DFT results

Crystal	Symmetry	Case	Method	Result
LaSr3O4	P4/mmm	-	r2SCAN+rVV10	ρ_calc 5.72 g/cm^3; formation energy with respect to competing phases 38 meV per atom; crystal binding energy relative to isolated atoms 5.71 eV/atom; density of states at the Fermi level 0.17 per eV per atom
TeSe5	C2	-	r2SCAN+rVV10	ρ_calc 5.18 g/cm^3; formation energy with respect to competing phases 1 meV per atom; crystal binding energy relative to isolated atoms 2.67 eV/atom
NbMnCo2Sb2	I-42d	-	r2SCAN	ρ_calc 8.22 g/cm^3; formation energy with respect to competing phases -1 meV per atom; crystal binding energy relative to isolated atoms 4.33 eV/atom; density of states at the Fermi level 0.38 per eV per atom
SnNaB3	R-3m	-	r2SCAN	ρ_calc 3.78 g/cm^3; formation energy with respect to competing phases 163 meV per atom; crystal binding energy relative to isolated atoms 4.54 eV/atom
Ta3BiO9	P-3m1	-	r2SCAN	ρ_calc 8.09 g/cm^3; formation energy with respect to competing phases 79 meV per atom; crystal binding energy relative to isolated atoms 6.69 eV/atom
V4Mg2LiB10F2	R-3m	spin-restricted	r2SCAN	ρ_calc 4.14 g/cm^3; crystal binding energy relative to isolated atoms 5.65 eV/atom; density of states at the Fermi level 0.456 per eV per atom
Cu9O4	R-3m	-	r2SCAN	ρ_calc 6.50 g/cm^3; formation energy with respect to competing phases 155 meV per atom; crystal binding energy relative to isolated atoms 3.89 eV/atom; density of states at the Fermi level 0.34 per eV per atom
Pd3SrO6	Cmmm	-	r2SCAN	ρ_calc 6.89 g/cm^3; formation energy with respect to competing phases -2 meV per atom; crystal binding energy relative to isolated atoms 4.21 eV/atom
Pd2Sr3B2ON2	I4/mmm	-	r2SCAN+rVV10	ρ_calc 5.91 g/cm^3; formation energy with respect to competing phases 20 meV per atom; crystal binding energy relative to isolated atoms 5.38 eV/atom; density of states at the Fermi level 0.04 per eV per atom
SbBF8	Cmcm	-	r2SCAN+rVV10	ρ_calc 3.69 g/cm^3; formation energy with respect to competing phases 37 meV per atom; crystal binding energy relative to isolated atoms 4.25 eV/atom
Be4Si3C5	I-4m2	-	r2SCAN	ρ_calc 2.92 g/cm^3; formation energy with respect to competing phases 87 meV per atom; crystal binding energy relative to isolated atoms 5.80 eV/atom
Zr4Cs2O9	R-3m	-	r2SCAN+rVV10	ρ_calc 4.81 g/cm^3; crystal binding energy relative to isolated atoms 6.71 eV/atom